## 3C-SiC (F-43m), interstitial N, neutral, 1 unpaired electron
PBEsol (partly with r2SCAN force constants) + T-matrix and Boltzmann transport results
remark: the same calculation in r2SCAN missed its lab check; leaves out scattering by the defect's spin or reorientation; may not be converged in the phonon mesh; from a small supercell, whose images affect the defect strongly; rough, as its distortion may be an artifact of one k-point
κ_lat(300 K) at a defect concentration of 1×10¹⁷ cm⁻³: 480 W/m·K
κ_lat(300 K) at a defect concentration of 1×10¹⁸ cm⁻³: 460 W/m·K
κ_lat(300 K) at a defect concentration of 1×10¹⁹ cm⁻³: 365 W/m·K
κ_latt(300 K) at a defect concentration of 1×10²⁰ cm⁻³: 197 W/m·K
kL (300 K, defect conc. 1e21 cm⁻³): 73.6 W/m·K